Calculated properties

compound  space group  system  experimental value  functional  result
GeO2  P21, no. 4  -  GeO2 (quartz, P3121): refractive index 1.735  HSE06+BSE  binding energy of the first direct exciton 1.043 eV; n_BSE(589 nm) 1.745
C6H4F8N2O6  P-1, no. 2  [100] axis strained uniaxially by -0.5%  -  HSE06+BSE  binding energy of the first direct exciton 5.308 eV; E_X (lowest bright state) 3.854 eV
YGeTaO6  P-31c  -  -  HSE06+BSE  binding energy of the first direct exciton 0.632 eV; n_BSE(589 nm) 2.134
thallium zinc fluoride (Tl2ZnF4)  I4/mmm, no. 139  (001) plane strained biaxially by +2%, remaining dimensions unchanged  -  HSE06+BSE  binding energy of the first direct exciton 0.678 eV; optical absorption threshold at 10 per micron 4.381 eV; optical reflectivity at a wavelength of 589 nm 11.29 %; real part of the complex refractive index at 589 nm 2.012
CH3N3O2S  P-1, no. 2  [001] axis strained by +3%, remaining dimensions unchanged  -  HSE06+BSE  binding energy of the first direct exciton 4.054 eV; E_X (lowest bright state) 4.295 eV
PbTiGe2O7  C2, no. 5  -  -  HSE06+BSE  binding energy of the first direct exciton 0.781 eV; E_X (lowest bright state) 3.148 eV; n_BSE(589 nm) 2.280
K3SbO4  P-43n, no. 218  -4.5% (001) biaxial strain  -  HSE06+BSE  binding energy of the first direct exciton 1.594 eV; E_X (lowest bright state) 3.700 eV; n_BSE(589 nm) 1.758
strontium bismuth oxide (Sr2Bi2O7)  C2/m, no. 12  -  -  G0W0+BSE  binding energy of the first direct exciton 1.068 eV; E_X (lowest bright state) 2.803 eV; n_BSE(589 nm) 2.037
HfTi2GeO8  Cmmm, no. 65  in the unit cell of HfSn2GeO8  -  HSE06+BSE  binding energy of the first direct exciton 0.470 eV; n_BSE(589 nm) 2.428
S  P3221  +1.5% biaxial strain in the (11-20) plane  unstrained S (orthorhombic, Fddd): refractive index 2.04 (at 589 nm)  G0W0+BSE  binding energy of the first direct exciton 0.824 eV; E_X (lowest bright state) 3.568 eV; n_BSE(589 nm) 2.371
strontium aluminum niobium oxide (Sr2AlNbO6)  Fm-3m, no. 225  -  -  HSE06+BSE  binding energy of the first direct exciton 0.968 eV; n_BSE(589 nm) 2.124
C6H5NO3  P21/m, no. 11  -  -  HSE06+BSE  binding energy of the first direct exciton 2.092 eV; E_X (lowest bright state) 2.484 eV